potassium silver molybdenum oxide K₃AgMo₄O₁₂ (#229), spin-orbit: if heavy | r²SCAN | electrical resistivity of a square nanowire 8 nm wide at 300 K (r2SCAN, with any SOC correction) 18.4 μΩ cm
B1 Be16 C7 (#225), spin-orbit: if heavy | r²SCAN | electrical resistivity of a square nanowire 8 nm wide at 300 K (r2SCAN, with any SOC correction) 40.6 μΩ cm
C3 Cl1 Sr1 (#11), spin-orbit: if heavy | r²SCAN | electrical resistivity of a square nanowire 8 nm wide at 300 K (r2SCAN, with any SOC correction) 23.7 μΩ cm
Ti2SiC (P63/mmc), spin-orbit: if heavy | r²SCAN | electrical resistivity of a square nanowire 8 nm wide at 300 K (r2SCAN, with any SOC correction) 26.3 μΩ cm
nickel cobalt selenide NiCo₂Se₄ (#227), spin-orbit: if heavy | r²SCAN | electrical resistivity of a square nanowire 8 nm wide at 300 K (r2SCAN, with any SOC correction) 69.3 μΩ cm
As1 Ge1 Ti1 (#129), spin-orbit: if heavy | r²SCAN | electrical resistivity of a square nanowire 8 nm wide at 300 K (r2SCAN, with any SOC correction) 33.9 μΩ cm
ScTi2B6 (P6/mmm), spin-orbit: if heavy | r²SCAN | electrical resistivity of a square nanowire 8 nm wide at 300 K (r2SCAN, with any SOC correction) 22.6 μΩ cm
N1 Rh1 Ru1 Y4 Zr1 (#9) | r²SCAN | electrical resistivity of a square nanowire 8 nm wide at 300 K (r2SCAN, with any SOC correction) 160.2 μΩ cm | electron Drude lifetime τD at T = 300 K from r2SCAN, with spin–orbit correction if any 8.3 fs | r2SCAN Ziman electron-phonon resistivity at 77 K, SOC-corrected where applicable 30.63 μΩ cm | Drude plasma frequency from r2SCAN, SOC-corrected where applicable 1.85 eV | (1/ρ)(dρ/dT) of the phonon-limited resistivity at 300 K in r2SCAN with any SOC correction 0.357 % per K | resistivity anisotropy ρ_max/ρ_min (r2SCAN, with any spin-orbit correction) 2.37
titanium beryllium silicide Ti₄Be₅Si₃ (#31) | r²SCAN | electrical resistivity of a square nanowire 8 nm wide at 300 K (r2SCAN, with any SOC correction) 22.9 μΩ cm | electron Drude lifetime τD at T = 300 K from r2SCAN, with spin–orbit correction if any 16.9 fs | r2SCAN Ziman electron-phonon resistivity at 77 K, SOC-corrected where applicable 1.91 μΩ cm | Drude plasma frequency from r2SCAN, SOC-corrected where applicable 3.24 eV | phonon-limited temperature coefficient of resistivity α (300 K) 0.448 % per K | resistivity anisotropy ρ_max/ρ_min (r2SCAN, with any spin-orbit correction) 2.93
titanium niobium aluminum boride TiNbAlB₆ (#187), spin-orbit: if heavy | r²SCAN | electrical resistivity of a square nanowire 8 nm wide at 300 K (r2SCAN, with any SOC correction) 26.4 μΩ cm
scandium gallium sulfide Sc₅GaS₄ (#87) | r²SCAN | electrical resistivity of a square nanowire 8 nm wide at 300 K (r2SCAN, with any SOC correction) 37.3 μΩ cm | electron Drude lifetime τD at T = 300 K from r2SCAN, with spin–orbit correction if any 12.6 fs | resistivity due to phonon scattering at 77 K, calculated with Ziman's formula 2.71 μΩ cm | Drude plasma frequency from r2SCAN, SOC-corrected where applicable 3.84 eV | (1/ρ)(dρ/dT) of the phonon-limited resistivity at 300 K in r2SCAN with any SOC correction 0.388 % per K | resistivity anisotropy ρ_max/ρ_min (r2SCAN, with any spin-orbit correction) 1.18
B4 Ga1 Mg4 N1 (#164), spin-orbit: if heavy | r²SCAN | electrical resistivity of a square nanowire 8 nm wide at 300 K (r2SCAN, with any SOC correction) 38.0 μΩ cm
strontium yttrium zirconium nitride Sr₆Y₂ZrN₆ (#162), spin-orbit: if heavy | r²SCAN | electrical resistivity of a square nanowire 8 nm wide at 300 K (r2SCAN, with any SOC correction) 42.6 μΩ cm
B2 C3 Y1 (#65), spin-orbit: if heavy | r²SCAN | electrical resistivity of a square nanowire 8 nm wide at 300 K (r2SCAN, with any SOC correction) 31.3 μΩ cm
titanium silver boride Ti₂Ag₅B₂ (#164), spin-orbit: if heavy | r²SCAN | electrical resistivity of a square nanowire 8 nm wide at 300 K (r2SCAN, with any SOC correction) 18.3 μΩ cm
As3 Se1 Zr2 (#99), spin-orbit: if heavy | r²SCAN | electrical resistivity of a square nanowire 8 nm wide at 300 K (r2SCAN, with any SOC correction) 35.1 μΩ cm
YNi2Si2 (I4/mmm), spin-orbit: if heavy | r²SCAN | electrical resistivity of a square nanowire 8 nm wide at 300 K (r2SCAN, with any SOC correction) 19.4 μΩ cm
Ca1 La2 S2 Si2 (#166) | r²SCAN | electrical resistivity of a square nanowire 8 nm wide at 300 K (r2SCAN, with any SOC correction) 36.0 μΩ cm | electron Drude lifetime τD at T = 300 K from r2SCAN, with spin–orbit correction if any 12.8 fs | r2SCAN Ziman electron-phonon resistivity at 77 K, SOC-corrected where applicable 4.41 μΩ cm | Drude plasma frequency from r2SCAN, SOC-corrected where applicable 3.22 eV | (1/ρ)(dρ/dT) of the phonon-limited resistivity at 300 K in r2SCAN with any SOC correction 0.398 % per K | resistivity anisotropy ρ_max/ρ_min 449.36
scandium ruthenium carbide Sc₃RuC₄ (#12), spin-orbit: if heavy | r²SCAN | electrical resistivity of a square nanowire 8 nm wide at 300 K (r2SCAN, with any SOC correction) 40.4 μΩ cm
Zr5AlSi2N (C2/c), spin-orbit: if heavy | r²SCAN | electrical resistivity of a square nanowire 8 nm wide at 300 K (r2SCAN, with any SOC correction) 122.4 μΩ cm
F1 Si1 Y1 (#63), spin-orbit: if heavy | r²SCAN | electrical resistivity of a square nanowire 8 nm wide at 300 K (r2SCAN, with any SOC correction) 52.7 μΩ cm
yttrium zirconium nitride YZr₂N₃ (#139) | r²SCAN | electrical resistivity of a square nanowire 8 nm wide at 300 K (r2SCAN, with any SOC correction) 32.3 μΩ cm | Drude scattering time τ at 300 K 5.5 fs | r2SCAN Ziman electron-phonon resistivity at 77 K, SOC-corrected where applicable 2.18 μΩ cm | unscreened plasma frequency ωp from the r²SCAN functional 6.29 eV | (1/ρ)(dρ/dT) of the phonon-limited resistivity at 300 K in r2SCAN with any SOC correction 0.421 % per K | resistivity anisotropy ρ_max/ρ_min (r2SCAN, with any spin-orbit correction) 1.26
CuBe₂ intermetallic (#227), spin-orbit: if heavy | r²SCAN | electrical resistivity of a square nanowire 8 nm wide at 300 K (r2SCAN, with any SOC correction) 22.9 μΩ cm
H1 Si1 Y1 (#63), spin-orbit: if heavy | r²SCAN | electrical resistivity of a square nanowire 8 nm wide at 300 K (r2SCAN, with any SOC correction) 30.7 μΩ cm
molybdenum nitride MoN (#187), spin-orbit: if heavy | r²SCAN | electrical resistivity of a square nanowire 8 nm wide at 300 K (r2SCAN, with any SOC correction) 26.7 μΩ cm
sodium calcium nitride Na₅Ca₂N (#166), spin-orbit: if heavy | r²SCAN | electrical resistivity of a square nanowire 8 nm wide at 300 K (r2SCAN, with any SOC correction) 14.1 μΩ cm
Ru2Si (Pnma), spin-orbit: if heavy | r²SCAN | electrical resistivity of a square nanowire 8 nm wide at 300 K (r2SCAN, with any SOC correction) 35.0 μΩ cm
Ge2 N6 Sc1 Ti2 (#166), spin-orbit: if heavy | r²SCAN | electrical resistivity of a square nanowire 8 nm wide at 300 K (r2SCAN, with any SOC correction) 55.8 μΩ cm
cobalt nickel silicide CoNi₂Si₆ (#164), spin-orbit: if heavy | r²SCAN | electrical resistivity of a square nanowire 8 nm wide at 300 K (r2SCAN, with any SOC correction) 28.3 μΩ cm
Ti2ZnAl3 (Cmmm), spin-orbit: if heavy | r²SCAN | electrical resistivity of a square nanowire 8 nm wide at 300 K (r2SCAN, with any SOC correction) 23.8 μΩ cm
MoCr2C (Cmcm) | r²SCAN | electrical resistivity of a square nanowire 8 nm wide at 300 K (r2SCAN, with any SOC correction) 38.3 μΩ cm | electron Drude lifetime τD at T = 300 K from r2SCAN, with spin–orbit correction if any 7.1 fs | r2SCAN Ziman electron-phonon resistivity at 77 K, SOC-corrected where applicable 4.24 μΩ cm | Drude plasma frequency from r2SCAN, SOC-corrected where applicable 3.81 eV | phonon-limited temperature coefficient of resistivity α (300 K) 0.411 % per K | resistivity anisotropy ρ_max/ρ_min (r2SCAN, with any spin-orbit correction) 3.25
Ti2InC (P63/mmc), spin-orbit: if heavy | r²SCAN | electrical resistivity of a square nanowire 8 nm wide at 300 K (r2SCAN, with any SOC correction) 18.4 μΩ cm